- Co in Fm-3m, #225, (111) face, 10.2 Å thin film: PW91 E_vac − EF 3.87 eV; vs experimental value: Co (fcc, Fm-3m): work function 5 eV
- B2 RuAl in Pm-3m, (110) surface, 8.4 Å film: DFT-LDA E_vac − EF 4.94 eV
- FeB-type TiSi, (100) face, 6.5 Å thin film: GGA-PBE E_vac − EF 2.98 eV
- hcp La in P63/mmc, (10-10) surface, 15.9 Å film: r²SCAN (remark: doubtful: the k-mesh, or the interpolation on it, may be too coarse) E_vac − EF 2.98 eV; vs experimental value: La (α, hexagonal, P63/mmc): work function 3.5 eV